Calculated properties

Task: estimate the HISS result for the (100) facet of MoV8 [I4/mmm] (17.9-Å-thick slab).
Answer: workfunction 3.50 eV